Computed values

## one additional S atom incorporated in an amorphous Ti<sub>37</sub>Al<sub>27</sub>C<sub>36</sub> matrix, in one cell, at the highest saddle of the easiest endless path, with nearby atoms Al 2.23, Al 2.33, Al 2.36, Ti 2.39, Ti 2.66 Å away
DFT (r2SCAN) results
remark: a learned potential made the glass
rough partial volume of S: 15.2 Å³
largest displacement of a host atom (one of Al): 0.65 Å

## monoclinic ZrO2 [P21/c], La on Zr's site, charge +2, spin 3/2, about C1 symmetry, nucleus: O with 1 O at 2.10 Å and 4 Zr at 2.22 to 2.45 Å, 8.09 Å from the atom with the most spin
DD-PBE0 on HSE06 geometries results
remark: a lower, rearranged state exists
isotropic ¹⁷O hyperfine coupling a: -22.8 MHz
axial ¹⁷O hyperfine coupling b (A∥ = a + 2b): -24.3 MHz
quadrupole coupling eQVzz/h of ¹⁷O: -7.22 MHz
net spin on the atom (in its Voronoi cell): 0.452 electrons

## amorphous HfO<sub>2</sub> surface with OH at an areal density of 6.7 nm⁻², surface O atom (bonded to 3 Hf, and to Hf of the adsorbate; 2.7 Å below the adsorbate-free surface's top heavy atom) beside the adsorbed product of the step O-Hf(NEtMe)3* + H2O → O-Hf(NEtMe)2(OH)* + HNEtMe (earlier: Hf(NEtMe)4 binds at O-H and loses NEtMe as HNEtMe), adsorption density 0.84 nm⁻²
r²SCAN ΔSCF on r²SCAN+rVV10 geometries results
remark: its lab check passed, but had no case like this; one small patch, and a learned potential made the glass; the product may have lower forms
core-level O 1s binding energy (from the vacuum level of the adsorbate-free surface, calibrated to one measured line): 534.92 eV
core-level O 1s binding-energy shift (relative to the substrate's own line): 0.57 eV
initial-state part of the O 1s shift (relative to the substrate's own line): 0.46 eV
final-state (screening) part of the O 1s shift (relative to the substrate's own line): 0.11 eV

## amorphous In-Zn-O with In:Zn = 1:1, Zn atom (bonded to 4 O; 3.73 Å from the defect) at an O vacancy (charge 0; the missing O was bonded to 1 In and 2 Zn; nearest metals Zn at 1.4 Å, Zn at 1.7 Å, In at 1.9 Å, Zn at 3.4 Å and Zn at 3.5 Å)
HSE06 on r²SCAN geometries results
remark: such values missed their lab check; a learned potential made the glass
quadrupole coupling C_Q of ⁶⁷Zn: 23.5 MHz

## Zr–O cleavage reaction Zr(OSiH<sub>3</sub>)<sub>2</sub>(OH)–OSiH<sub>3</sub> + HF + H<sub>3</sub>O⁺ in water (zirconium silicate cluster model), 1 M pre-complexed etchant, +3 explicit H2O, new metal-ligand bond forms first
ωB97M-V/C-PCM//B3LYP-D4 results
remark: this method missed its lab check; includes the metal's uptake of water; the metal may hold too few waters; forms with a further bridge, which can be much lower, were left out
Gibbs energy of the third transition state relative to the separated reactants (Zr-O breaks, 25 °C): -80.1 kJ/mol
Gibbs energy of the product complex relative to the separated reactants (25 °C): -84.2 kJ/mol

## bilayer of GaSe-type Ga2SeTe (Se-Ga-Ga-Te from the bottom) in AbbA BaaB stacking, site letters run upward through the stack, cations lowercase and anions uppercase
HSE06-D3(BJ) on r²SCAN+rVV10 geometries results
remark: not checked against measurements
electrostatic potential step (vacuum above minus below): 660.4 mV

## gaseous ZnCl2(OMe2), name: dichloro(dimethyl ether)zinc
binary-encounter-Bethe (BEB) theory on G0W0 levels//ωB97X-D3(BJ) results
remark: not checked against measurements
total electron-impact ionization cross section at 12 eV: 0.359 Å²
total electron-impact ionization cross section at 15 eV: 2.24 Å²
total electron-impact ionization cross section at 20 eV: 5.69 Å²
total electron-impact ionization cross section at 30 eV: 10.8 Å²
total electron-impact ionization cross section at 50 eV: 15.3 Å²
total electron-impact ionization cross section at 70 eV: 16.5 Å²

## amorphous In-Ga-Zn oxide (In:Ga:Zn = 2:1:3), O atom (neighbours Ga at 1.86 Å (which has 4 O), Zn at 1.89 Å (4 O), In at 2.15 Å (6 O)), defect-free, quenched sample 6, 1 eV broadening, energy scale calibrated to ZnO's measured peak
LAK with a full core hole on r²SCAN geometries results
remark: not checked against measurements; a learned potential made the glass
peak cross-section of the O K-edge absorption (the only peak): 1.25 Mb

## zinc blende GaP [F-43m, No. 216], pair made of Mg substituting for Ga and Si substituting for Ga (MgGa–SiGa), charge 0, atom: Si with 4 P at 2.24 to 2.29 Å, part of the defect
PBEsol ΔSCF on r²SCAN geometries results
remark: such values missed their lab check; one k-point can split like atoms by about 0.3 eV; the frozen core may make Si's shifts 10 to 20% too large
core-level Si 2p binding-energy shift (relative to Si on Ga's site at charge +1): -0.32 eV

## AlN(10-10) slab with a single H adsorbed on every top-layer N and a single NH<sub>2</sub> on every top-layer Al, band of the antisymmetric Al-N stretch of N bonded to three Al and Hf (3 modes per cell) at the reacting site after the step N-H* + N-Hf(NH2)3* → (N)2Hf(NH2)2* + NH3 (earlier: HfCl4 binds at N-H and loses Cl as HCl, then NH3 replaces the grafted group's Cl with NH2, releasing HCl (three times)), 0.9 nm² surface cell
r²SCAN+rVV10 results
remark: not checked against measurements; the product may have lower forms
infrared intensity (per cell, field normal to the surface): 150 km/mol

## amorphous In-Zn oxide (In:Zn = 1:2), O atom (bonded to 1 In and 3 Zn; 3.47 Å from the defect) at an O vacancy (charge 0; the missing O was bonded to 1 In and 3 Zn; nearest metals Zn at 1.7 Å, Zn at 1.8 Å, In at 2.2 Å, Zn at 2.7 Å and In at 3.0 Å)
DFT (r2SCAN) results
remark: not checked against measurements; a learned potential made the glass; it may ionize in a larger cell; includes a lasting rearrangement of the glass; with the core hole its sign may differ
initial-state O 1s binding-energy shift (relative to its element's mean in the defect-free film): 0.32 eV
initial-state O 1s binding-energy shift (relative to the same atom without the defect): -0.34 eV

## Ti_Ru at the Σ7 (321)[-111] STGB in CsCl-type RuAl, number of solute atoms per unit GB area = 3.0 nm⁻²
PBEsol + Landauer transport results
remark: the same calculation in r2SCAN missed its lab check on pure metals' clean boundaries; the solute changed the boundary's structure; may not be converged
specific resistance added to the clean boundary's: 0.36 fΩ m²
specific resistance: 1.42 fΩ m²
mean electron reflection probability: 66.1 %
Landauer conductance per area: 0.4641 ×10¹⁵ S/m²

## amorphous In-Ga-O with In:Ga = 2:1, 13 O atoms (those within 4 Å of the defect) at interstitial H (charge -1; as H on metal; nearest metals In at 1.7 Å, Ga at 2.6 Å, In at 2.8 Å, In at 3.0 Å and In at 3.4 Å)
DFT (r2SCAN) results
remark: not checked against measurements; a learned potential made the glass; usually not the lowest form at this charge; includes a lasting rearrangement of the glass; without the cell's charged background, about 0.2 eV higher per unit of positive charge
mean initial-state O 1s binding-energy shift (relative to the same atoms without the defect): -0.03 eV

## amorphous Ga-Zn-O with Ga:Zn = 1:1, O atom (bonded to 1 Ga and 3 Zn; to 1 Ga and 2 Zn without the defect; 3.16 Å from the defect) at interstitial H (charge -1; as H on metal; nearest metals Zn at 1.6 Å, Zn at 1.6 Å, Ga at 2.7 Å, Ga at 3.0 Å and Ga at 3.4 Å)
DFT (r2SCAN) results
remark: not checked against measurements; a learned potential made the glass; usually not the lowest form at this charge; includes a lasting rearrangement of the glass; without the cell's charged background, about 0.2 eV higher per unit of positive charge; with the core hole its sign may differ
initial-state O 1s binding-energy shift (relative to its element's mean in the defect-free film): -0.06 eV
initial-state O 1s binding-energy shift (relative to the same atom without the defect): 0.18 eV

## InGaZnO<sub>4</sub> [P2/m, No. 10], pair made of Si substituting for Ga and an interstitial F atom (Si<sub>Ga</sub>–F<sub>i</sub>), ordered cations, spin moment of 2 μB in the +2 charge state and 1 μB in the +1 charge state
hybrid DFT (HSE06) results
remark: the same atoms are lower as another defect; the pair isn't bound at some charges
transition level above valence band (+2/+1): 0.16 eV
transition level below conduction band (+2/+1): 2.86 eV

## bare β-Ga<sub>2</sub>O<sub>3</sub>(010), reaction H2 → H* + H* (dissociative adsorption), 1.37 nm² supercell
rev-vdW-DF2//r²SCAN+rVV10 results
remark: r2SCAN+rVV10 missed its lab check on barriers; a product with both H on O may be much lower
reverse barrier: 0.79 eV